Calculated properties

- monoclinic Cu$_{3}$Au$_{2}$Sn (#12), -2% (010) biaxial strain: DFT-r2SCAN wavenumber of the lowest-lying optical phonon at the Brillouin zone centre (negative if imaginary) 65.83 1/cm
- 10H-zinc sulfide (#186), +0.75% (11$\bar{2}$0) biaxial strain: DFT-PBEsol calculated bandgap 2.01 eV [experimental value: unstrained ZnS (zinc blende, F-43m): band gap 3.7 eV]
- tetragonal silver lanthanum molybdate (#82): DFT-HSE06 calculated smallest valence-to-conduction band gap at the same k-point 4.066 eV
- cubic MgTiPtCu (#216): DFT-PBEsol wavenumber of the lowest-lying optical phonon at the Brillouin zone centre (negative if imaginary) 94.11 1/cm, λ$_{e}$-ph 0.525, mean free path of electrons at 300 K 2.690 nm
- orthorhombic PtPd$_{2}$Ga (#69): r2SCAN+SOC atomic volume 14.8 A^3/atom
- tetragonal SrZnPdGe$_{2}$ (#119): DFT-HSE06 DOS within ~0.2 eV of E$_{F}$ 0.276 states/eV per atom
- hexagonal CaAuB (#187), lattice fixed to that of CaIrB: DFT-PBEsol c-axis resistivity–mean free path product 46.91 10⁻¹⁶ Ω m²
- trigonal SiBiSe$_{3}$ (#162): r2SCAN+D3(BJ) atomic volume 27.5 A^3/atom
- Ni6HfAl (P-6m2): DFT-HSE06 DOS within ~0.2 eV of E$_{F}$ 0.223 states/eV per atom, Hill-averaged shear modulus G$_{H}$ 71.05 GPa, E$_{VRH}$ 189.7 GPa, elastic modulus C$_{11}$ 293.5 GPa, elastic modulus C$_{12}$ 141.2 GPa, elastic modulus C$_{13}$ 129.7 GPa
- rhombohedral YPdSi$_{2}$ (#166): MACE-MPA-0 (machine-learned potential) formation enthalpy -0.76 eV/atom
- In2Ga2P3Sb (Cmm2): DFT-HSE06 calculated bandgap 0.72 eV
- rhombohedral NaICl$_{6}$ (#148): DFT-r2SCAN m$_{e}$* 2.77 m_e